DFT (r2SCAN) run on Cd4OS3 [Pmn2_1, No. 31] finished: formation enthalpy = -0.9 eV/atom
Boltzmann equation in PET-MAD, on a structure that the potential relaxed and DFT didn't run on Mg2SeS [P-4m2, No. 115], temperature: 300 finished: orientationally averaged κph at room temperature from the BTE with MLIP force constants = 21.51 W/(m K), phonon thermal conductivity in the direction of highest conductivity at room temperature from Boltzmann transport calculations with an ML potential = 23.22 W/(m K), κL along the lowest-κ direction at room temperature (MLIP, BTE) = 18.09 W/(m K), anisotropy factor κ_lat(max)/κ_lat(min) at room temperature from the BTE with MLIP force constants = 1.28, orientation-averaged phonon thermal conductivity at room temperature excluding phonon-isotope scattering (BTE with MLIP force constants) = 23.14 W/(m K), mean relative phonon linewidth at room temperature (BTE, machine-learning potential) = 0.65 %
r²SCAN+rVV10 run on RhH3 (001) surface [C2/m, No. 12] finished: surface energy γ = 0.5 J m-2
hybrid DFT (HSE06) run on CdSc2S4 [Fd-3m, No. 227] finished: theoretical band gap Eg = 2.0 eV [expt.: optical gap = 2.3 eV (spinel, optical absorption)]
DFT (r2SCAN) run on Rb6CaF8 [Fm-3m] finished: G = 14 GPa, Young's modulus E = 37 GPa
G0W0 from r²SCAN run on Bi4S5 [I4/m], start: r²SCAN finished: G0W0 electron lifetime at 2 eV = 3.7 fs, inelastic mean free path of electrons at 2 eV from one-shot GW = 2.6 nm, hot-hole lifetime at 2 eV (G0W0) = 25.0 fs, hot-hole inelastic mean free path λh at 2 eV from one-shot GW = 6.0 nm, inelastic mean free path of electrons at 5 eV from one-shot GW = 1.5 nm
Boltzmann equation in PET-MAD, on a structure that the potential relaxed and DFT didn't run on Cs3InSb2 [Immm], temperature: 300 finished: orientationally averaged κph at room temperature from the BTE with MLIP force constants = 0.26 W/(m K), phonon thermal conductivity in the direction of highest conductivity at room temperature from Boltzmann transport calculations with an ML potential = 0.30 W/(m K), κL along the lowest-κ direction at room temperature (MLIP, BTE) = 0.23 W/(m K), anisotropy factor κ_lat(max)/κ_lat(min) at room temperature from the BTE with MLIP force constants = 1.27, orientation-averaged phonon thermal conductivity at room temperature excluding phonon-isotope scattering (BTE with MLIP force constants) = 0.26 W/(m K), mean relative phonon linewidth at room temperature (BTE, machine-learning potential) = 5.90 %
DFT (r2SCAN) run on B1 TaC finished: lowest plasma frequency ωp along any direction = 8.48 eV, largest principal value of the plasma frequency tensor = 8.48 eV, ħω_p,a = 8.48 eV, ωp,b = 8.48 eV, plasma frequency along the c axis = 8.48 eV, rms electron velocity at the Fermi level = 10.10 10⁵ m/s
r²SCAN0 run on Sr2Hf3O8 [C2/m, No. 12] finished: theoretical direct band gap = 7.30 eV, density = 7.13 g/cm^3, formation energy with respect to competing phases = 73 meV per atom
DFT (r2SCAN) run on Zr3GeO [Cmcm, No. 63] finished: second-highest principal plasma energy divided by the highest = 0.89, flat-surface solar absorptance = 45 %, light transmittance τv of a layer of thickness 10 nm under daylight illumination = 24 %, −ε′/ε″ (633 nm) = 0.00, reflectivity R(λ = 633 nm) = 50 %, polarization-dependent reflectance difference (633 nm) = 7 points
DFT (r2SCAN) run on BiScO3 [Pnma, No. 62] finished: magnetization M = 0.0 Bohr magnetons per atom
hybrid DFT (HSE06) run on GeSiB38As38 [P1] finished: formation enthalpy = -0.1 eV/atom
DFT (PBEsol) run on Tm4S3 [R-3m] finished: bulk modulus = 91 GPa
hybrid DFT (HSE06) run on K2BaS2 [P-3m1, No. 164] finished: atomic volume = 33 Å3/atom
Boltzmann equation in the hybrid HSE06 run on HoCu3CrTi3O12 [R-3, No. 148], temperature: 300 finished: mean relative phonon linewidth at room temperature (HSE06) = 3.2 %, ratio of coherences' conductivity κC to total lattice thermal conductivity at room temperature (Boltzmann equation, HSE06) = 28.65 %
DFT (r2SCAN) run on NbNiH3 [Cmcm, No. 63] finished: density = 7.18 g/cm^3, formation energy with respect to competing phases = -4 meV per atom, cohesion energy = 3.79 eV/atom, total density of states (TDOS) at EF = 0.27 per eV per atom
MPB, on r²SCAN with the gap of HSE06 run on LaGaN2 [P21/c] finished: minimum waveguide pitch (two guides, λ = 532 nm) = 563 nm
DFT (r2SCAN) run on ScGa2RhO6 [R-3m, No. 166] finished: formation enthalpy = -2.2 eV/atom
DFT (r2SCAN) run on Ra2SiO4 (100) surface [C2/m, No. 12] finished: surface energy γ = 0.3 J m-2
r²SCAN+rVV10 run on AgReO4 [I41/a] finished: bulk modulus = 57 GPa [expt.: bulk modulus = 31 GPa]
r²SCAN+U+rVV10 run on CoOCl [Pmmn, No. 59] finished: theoretical band gap Eg = 1.5 eV
r²SCAN+rVV10 run on BiGeO4 [I4_1/a, No. 88] finished: density = 8.10 g/cm^3, formation energy with respect to competing phases = 99 meV per atom, cohesion energy = 4.41 eV/atom, total density of states (TDOS) at EF = 0.33 per eV per atom
DFT (r2SCAN) run on NaCaLaZn3O6 [P212121] finished: magnetization M = 0.0 Bohr magnetons per atom
DFT (r2SCAN) run on Nb2Ni [I4/mcm] finished: atomic volume = 16 Å3/atom
Boltzmann equation in PET-MAD, on a structure that the potential relaxed and DFT didn't run on LiBaBi [Pnma, No. 62], temperature: 300 finished: off-diagonal fraction κOD/κL at room temperature (phonon Boltzmann transport, MLFF) = 3.00 %, Γ_4ph/Γ_total of heat-carrying modes (300 K, BTE, ML potential) = 21.2 %, phonon mean free path at 50% cumulative lattice thermal conductivity at room temperature (BTE, machine-learning potential) = 22.6 nm, MLIP lattice thermal conductivity in the a direction at room temperature from the phonon BTE = 2.23 W/(m K), κL along b at room temperature (BTE, MLIP) = 2.51 W/(m K), lattice thermal conductivity κL in the c direction at room temperature from the phonon BTE with a machine learning interatomic potential = 1.56 W/(m K)
DFT (r2SCAN) run on Ta5ZnGe2 [I4/mcm] finished: bulk modulus = 205 GPa
DFT (r2SCAN) run on Ru2Ga2Ge6Te3 [P-6m2, No. 187] finished: formation enthalpy = -0.1 eV/atom
hybrid DFT (HSE06) run on CuAlSeS [I2_12_12_1, No. 24] finished: theoretical band gap Eg = 2.6 eV
hybrid DFT (HSE06) run on Cd4TeSe3 [Pmm2, No. 25] finished: theoretical direct band gap = 1.28 eV
Boltzmann equation in r²SCAN run on Rb2CdZn2GeTe6 [P2_12_12_1, No. 19] finished: relative coherence contribution to the lattice thermal conductivity at room temperature (r2SCAN) = 29 %, ratio of maximum to minimum directional lattice thermal conductivity at room temperature from the Boltzmann transport equation with the r2SCAN functional = 1.62, lowest principal lattice thermal conductivity at room temperature from the phonon Boltzmann equation with r2SCAN force constants = 0.42 W/(m K), mean fractional phonon linewidth ⟨Γ/ω⟩ at room temperature from r²SCAN = 3.5 %, r2SCAN BTE lattice thermal conductivity at room temperature, averaged over x, y and z = 0.52 W/(m K)
hybrid DFT (HSE06) run on Mo2IrB6 [Cmcm, No. 63] finished: theoretical band gap Eg = 0.0 eV
DFT (r2SCAN) run on RhIrTeO6 (110) surface [P4_2nm, No. 102] finished: work function = 5.9 eV